We ran r2SCAN with HSE06's shift on amorphous Si77Zr12Ba11 oxynitride with 47% N (remark: a learned potential made the glass) and found that its theoretical E_Tauc is 3.794 eV and its index of refraction (n) for 633 nm light is 1.860.